With our DFT code (r2SCAN), we obtain for WS2 grown in a hydrogen ambient (10^−3.5 bar, 950 °C, anion share 0.6) with Nb at a doping level of 10^20.17 cm⁻³ and given a post-growth anneal at 600 °C (remark: hydrogen from H2 or its compound with the anion, whichever gives it the lower chemical potential) a log10 of the holes per cm³ of 20.17, an acceptor level of 0.110 eV, a log10 of the solubility per cm³ of 20.65 and a supersaturation of -0.296 eV.
Calculations on B-doped Si with a doping level of 10^18.9 cm⁻³ and a growth temperature of 1100 °C with VASP (PBEsol) yield a log10 of the holes per cm³ of 18.90, an acceptor level of 0.0263 eV and a supersaturation of -0.360 eV.
With VASP (PBEsol), we obtain for InAs with 47% GaAs, doped with 10^18.6 cm⁻³ Zn, grown at 700 °C with anion share 0.8 a log10 of the holes per cm³ of 18.65, an acceptor level of 0.0181 eV, a log10 of the solubility per cm³ of 20.59 and a supersaturation of -0.779 eV.
With HSE06 defect energies in mass action, we obtain for 4H-SiC, doped with 10^20.35 cm⁻³ Al, grown at 2000 °C with anion share 1 a log10 of the holes per cm³ of 19.46 and a supersaturation of 0.236 eV.
With our DFT code (r2SCAN), we obtain for Ga-doped Ge with a doping level of 10^20.15 cm⁻³ and a growth temperature of 750 °C a log10 of the holes per cm³ of 20.15, an acceptor level of 0.00847 eV, a log10 of the solubility per cm³ of 20.85 and a supersaturation of -0.531 eV.
With VASP (PBEsol with hybrid band edges), we obtain for diamond (C) synthesized at 1600 °C with boron doping at a level of 10^20.7 cm⁻³ a log10 of the holes per cm³ of 20.70, a log10 of the compensating charge per cm³ of 14.46, a log10 of the solubility per cm³ of 19.58 and a supersaturation of 1.02 eV.
Calculations on Ta-doped MoS2 (10^15.7 cm⁻³) grown at 675 °C with an anion share of 1 with VASP (PBEsol with hybrid band edges) yield a log10 of the holes per cm³ of 15.46, a log10 of the solubility per cm³ of 20.03 and a supersaturation of -1.26 eV.
Calculations on GaAs with 30% GaP, doped with 10^19.24 cm⁻³ Mg, grown at 1000 °C with anion share 0.8 and 10^−2 bar of hydrogen, annealed at 500 °C with our DFT code (r2SCAN) yield a log10 of the holes per cm³ of 19.24, an acceptor level of 0.0263 eV and a supersaturation of -0.291 eV.
With VASP (PBEsol with hybrid band edges), we obtain for AlSb grown at 900 °C with anion share 0.7, incorporating 7% AlAs and 10^19.7 zinc atoms per cm³ a log10 of the holes per cm³ of 19.68, an acceptor level of 0.0378 eV and a supersaturation of -0.151 eV.
Calculations on Na-doped SnS (10^18.4 cm⁻³) grown at 700 °C with an anion share of 1 with VASP (PBEsol with hybrid band edges) yield a log10 of the holes per cm³ of 19.88, a log10 of the compensating charge per cm³ of 14.65 and a supersaturation of -0.618 eV.
Calculations on Zn-doped GaSb (10^19.3 cm⁻³) grown at 600 °C with an anion share of 0.5 with our DFT code (r2SCAN) yield a log10 of the holes per cm³ of 19.31, an acceptor level of 0.0106 eV and a supersaturation of -0.695 eV.
With VASP (PBEsol), we obtain for CdTe, doped with 10^20.7 cm⁻³ Na, grown at 1000 °C with anion share 1 a log10 of the holes per cm³ of 19.71.
Calculations on GaAs grown at 850 °C with anion share 0.4, incorporating 5% GaP and 10^19.05 beryllium atoms per cm³ with our DFT code (r2SCAN) yield a log10 of the holes per cm³ of 18.94 and a supersaturation of -0.707 eV.
With VASP (PBEsol), we obtain for the 4H polytype of SiC containing 10^20 Al dopant atoms/cm³ after 1800 °C growth in a 10^−1 bar hydrogen ambient with anion share 0.5 followed by annealing at 1200 °C (remark: hydrogen from H2 or its compound with the anion, whichever gives it the lower chemical potential) a log10 of the holes per cm³ of 19.40, an acceptor level of 0.160 eV and a supersaturation of -0.241 eV.
Calculations on Na-doped SnO (10^17.5 cm⁻³) grown at 400 °C with an anion share of 1 with VASP (PBEsol with hybrid band edges) yield a log10 of the holes per cm³ of 17.48 and a supersaturation of -0.106 eV.
Calculations on Ga-doped 4H-SiC (10^20.6 cm⁻³) grown at 2200 °C with an anion share of 0.8 with VASP (PBEsol with hybrid band edges) yield a log10 of the holes per cm³ of 16.27 and a supersaturation of 0.968 eV.
With our DFT code (r2SCAN), we obtain for 4H-SiC, doped with 10^19.6 cm⁻³ Al and 10^19 cm⁻³ Ge, grown at 2000 °C with anion share 1 a log10 of the holes per cm³ of 18.86, an acceptor level of 0.160 eV and a supersaturation of -0.819 eV.
With VASP (PBEsol), we obtain for GaSb grown in a hydrogen ambient (10^−1 bar, 700 °C, anion share 0.9) with Be at a doping level of 10^20.1 cm⁻³ and given a post-growth anneal at 400 °C a log10 of the holes per cm³ of 20.10, an acceptor level of 0.0100 eV, a log10 of the solubility per cm³ of 20.53 and a supersaturation of -0.277 eV.
Calculations on Ta-doped WSe2 (10^20.6 cm⁻³) grown at 950 °C with an anion share of 0.3 with VASP (PBEsol) yield a log10 of the holes per cm³ of 20.60, an acceptor level of 0.0789 eV and a supersaturation of -0.342 eV.
With our DFT code (r2SCAN), we obtain for Be-doped GaAs (10^18.16 cm⁻³) grown at 400 °C with an anion share of 0.55 a log10 of the holes per cm³ of 18.16, an acceptor level of 0.0202 eV and a supersaturation of -0.594 eV.
With VASP (PBEsol), we obtain for P- and S-doped ZnTe (N_P = 10^17.5 cm⁻³, N_S = 10^17.5 cm⁻³, T_growth = 700 °C, anion share = 0.2) a log10 of the holes per cm³ of 17.65, an acceptor level of 0.0447 eV and a supersaturation of -0.542 eV.
Calculations on Mg-doped GaSb (10^17.9 cm⁻³) grown at 700 °C with an anion share of 0.5 with VASP (PBEsol with hybrid band edges) yield a log10 of the holes per cm³ of 18.57, an acceptor level of 0.0102 eV and a supersaturation of -0.441 eV.
With VASP (PBEsol with hybrid band edges), we obtain for Si-doped GaSb (10^18.1 cm⁻³) grown at 520 °C with an anion share of 0.5 a log10 of the holes per cm³ of 18.20, an acceptor level of 0.0101 eV, a log10 of the compensating charge per cm³ of 14.3, a log10 of the solubility per cm³ of 19.34 and a supersaturation of -0.375 eV.
With our DFT code (r2SCAN), we obtain for P-doped GaSe (10^18.35 cm⁻³) grown at 900 °C with an anion share of 1 a log10 of the holes per cm³ of 17.21, a log10 of the compensating charge per cm³ of 14.53, a log10 of the solubility per cm³ of 18.24 and a supersaturation of 0.0416 eV.